Simulation summary

In4P3As (11-20) surface (R3m), thickness t = 10.5 Å | HSE06 | electron affinity 3.85 eV
RhPd5 (010) surface (Cmmm), thickness t = 11.6 Å | r²SCAN | density of states within about 0.2 eV of the Fermi level 1.926 states/eV per atom
LiAgMoO4 (I-4), (100) surface, 12.6 Å film | TM | electron affinity 4.21 eV
h-yttrium indium oxide, Pb dopant on an Y site (PbY) (site 2 of 2), 1-in-6 replacement | r²SCAN | net spin moment of the cell 1 μB | largest spin moment on one atom 0.245 μB